Simulation summary

LDA run on rock-salt lead monoselenide, +2.25% [110]/[001] shear strain finished: softest optical mode frequency at q = 0 (negative if unstable) = 61.92 cm^-1